Computed values

1. low-density a-InGaZnO₄ model with ρ = 4.75 g·cm⁻³, In atom (neighbours O at 2.03, 2.04, 2.20 and 2.22 Å; nearest metal In at 3.27 Å; 2.3 Å from the defect) at an O vacancy (charge +2; the missing O was bonded to 3 In; nearest metals In at 2.2 Å, In at 2.3 Å, In at 2.6 Å, Ga at 3.3 Å and Zn at 3.7 Å): LAK on r²SCAN geometries (remark: such values missed their lab check, which had only other elements; a learned potential made the glass; includes a lasting rearrangement of the glass) ¹¹⁵In NMR quadrupolar coupling parameter C_Q -428 MHz, EFG asymmetry parameter η 0.56